Calculated properties

Q: What does r²SCAN+rVV10 give for the reaction Ta(NtBu)(NMe2)3 → Ta(NtBu)(NMe2)2* + NMe2* (Ta(NtBu)(NMe2)3 = (tert-butylimido)tris(dimethylamido)tantalum) at a full inhibitor layer of aniline (bound by aniline → C6H6N* + ½ H2; 1.9 per nm²), less one molecule per cell, on clean (0001) surface of ruthenium (lateral cell area: 1.57 nm²)?
A: The partial charge of the reacting Ru atom at the transition state from Bader analysis is -0.09 e, the partial charge of the reacting Ta atom at the transition state from Bader analysis is 2.23 e and the partial charge of the reacting N atom at the transition state from Bader analysis is -1.11 e.